Calculated properties

Compound  Space group  Method  Result
La$_2$InSbO$_7$  #74  DFT-r2SCAN  m$_e$* 0.40 mₑ
Sr$_5$Al$_2$F$_{16}$  #68  DFT-r2SCAN  linear pressure coefficient of E$_g$ 78.3 meV/GPa; computed dE_g/d ln V -5.37 eV; computed a$_V$ (lowest direct gap) -5.37 eV; B 68.5 GPa
ordered Na$_{1.5}$Li$_{0.5}$Se  #115  DFT-r2SCAN  hull distance 41 meV per atom; E$_{coh}$ per atom 2.91 eV per atom; crystal density 2.68 g/cm³
Co$_3$Ni$_{12}$Al  #123  DFT-r2SCAN  D(E$_F$) 0.87 per eV per atom
Ba$_2$SrCr$_2$O$_6$  #139  r²SCAN+U  bulk modulus B$_0$ 114 GPa
YAg$_8$Al$_4$  #139  DFT-r2SCAN  second-order elastic constant C$_{11}$ 189 GPa; second-order elastic constant C$_{12}$ 65.9 GPa; second-order elastic constant C$_{13}$ 59.6 GPa; second-order elastic constant C$_{33}$ 167 GPa; second-order elastic constant C$_{44}$ 23.8 GPa; second-order elastic constant C$_{66}$ 32.8 GPa
Co$_2$MnAl  #123  DFT-r2SCAN  d ln μ/d ln V of the magnetic moment μ 0.51; B 197 GPa
La$_4$Zn$_3$Ga  #166  DFT-r2SCAN  bulk modulus B$_0$ 50 GPa
C$_7$H$_8$BiBr$_3$Te  #14  DFT-HSE06  computed minimum vertical gap between the valence and conduction bands 3.24 eV; computed fundamental gap including spin–orbit effects 2.64 eV; computed lowest direct energy gap with spin–orbit effects 2.68 eV
ThBC  #91  DFT-r2SCAN  reflectivity for light of wavelength 450 nm 32 %; reflectivity for light of wavelength 550 nm 37 %; reflectivity for light of wavelength 633 nm 44 %; reflectivity for light of wavelength 650 nm 44 %
RbFeTiS$_3$  #63  r²SCAN shifted to the HSE06 gap  refractive index n along [100] at λ = 589 nm 2.54; refractive index n$_b$ at 589 nm 2.52; n$_c$(589 nm) 1.35
post-aragonite BaCO$_3$  -  DFT-r2SCAN  valence-band separation E$_{v1}$ − E$_{v2}$ 0.00 eV
Cs$_2$Hg$_2$SnI$_4$  #139  r²SCAN+rVV10  avg. Bader vol. (Cs) 38.7 Å3; avg. Bader vol. (Hg) 34.8 Å3; avg. Bader vol. (Sn) 24.4 Å3; avg. Bader vol. (I) 48.3 Å3
Rb$_2$Pt(CO$_3$)$_2$  #12  DFT-r2SCAN  hull distance 21 meV per atom; E$_{coh}$ per atom 5.09 eV per atom; crystal density 4.67 g/cm³; heat of formation with spin-orbit effects included -1.505 eV per atom
C$_{13}$H$_{20}$Br$_2$N$_4$Ni  #2  r²SCAN+rVV10  number of 2p electrons per carbon atom in filled states 2.9; occupied C 2p band centre relative to the VBM -5.07 eV; number of 4p electrons per bromine atom in filled states 5.6; occupied Br 4p band centre relative to the VBM -1.35 eV
BaPH  #160  DFT-r2SCAN  hull distance 0.0 meV per atom; E$_{coh}$ per atom 3.50 eV per atom; crystal density 3.76 g/cm³
Ni2SnAs  Pmmn  DFT-r2SCAN  L* 78; color coordinate a* 2; b* coordinate in CIELAB colour space 11; CIELAB chroma 11
K$_2$YNpSe$_4$  #10  r²SCAN+rVV10  mean net atomic charge of K from Bader analysis 0.80 e; mean net atomic charge of Y from Bader analysis 1.97 e; mean net atomic charge of Np from Bader analysis 1.80 e; mean net atomic charge of Se from Bader analysis -1.34 e
Co$_2$Fe$_3$Ti(PO$_4$)$_6$  #146  r²SCAN+U  computed band gap E$_g$ 0.2 eV
HgAtF  #2  r²SCAN+rVV10  electron effective mass parallel to the layers 0.19 mₑ; electron DOS mass m$_{de}$ 0.21 mₑ; effective DOS N$_c$ (T = 300 K) 2.5e+18 cm⁻³; splitting between the lowest and second-lowest conduction bands 2.21 eV; valence-band hole effective mass 1.0 mₑ; in-plane effective mass of holes 0.70 mₑ
LaAg$_3$P$_2$S$_8$  #15  r²SCAN+SOC  valence-band spin splitting Δ$_v$ 0.00 meV; linear-in-k valence-band spin-splitting parameter 0.00 eV Å; conduction-band spin splitting 0.00 meV; conduction-band spin-splitting coefficient α 0.00 eV Å
Pd$_5$Pt$_2$Cu  #139  DFT-r2SCAN  atomic volume 15 Å³/atom
Rb2KAlP2  Ibam  r²SCAN+rVV10  occupied P 3p band centre relative to the VBM -1.44 eV
ZrCuZn  #194  DFT-r2SCAN  Re ε$_r$ at 633 nm wavelength -9.2; absorptive part ε$_2$ of the complex permittivity for 633 nm light 36
BiCuF$_6$  #12  r²SCAN+U+rVV10  maximum sphere-projected spin moment 1.20 μ_B
PrSbO$_4$  #14  DFT-r2SCAN  number of 2p electrons per oxygen atom in filled states 5.0; occupied O 2p band centre relative to the VBM -1.83 eV
Ag$_2$CdIBr$_3$  #1  r²SCAN+rVV10  conduction-band effective mass at 15° from the c axis 0.26 mₑ; electron mass transverse to that direction 0.29 mₑ
K$_3$V(O$_2$)$_4$  #121  DFT-r2SCAN  avg. Bader vol. (K) 18.8 Å3; avg. Bader vol. (V) 6.2 Å3; avg. Bader vol. (O) 13.5 Å3
Ag3Se2  P-421m  DFT-r2SCAN  B 58.8 GPa
UNa2Rb3F9  P-3m1  DFT-HSE06  computed band gap E$_g$ 3.6 eV
Ca$_2$AuIn$_3$  #25  DFT-r2SCAN  interband ε$_2$ at 0.5 eV 22; interband ε$_2$ at 0.75 eV 23; interband ε$_2$ at 1 eV 23; interband ε$_2$ at 1.25 eV 13; interband ε$_2$ at 1.5 eV 22; interband ε$_2$ at 2 eV 20
CuCoCrF$_6$  #163  r²SCAN+U  main component V$_{zz}$ of the EFG tensor at F -8.41 ×10²¹ V/m²; electric field gradient asymmetry η at the fluorine nucleus 0.52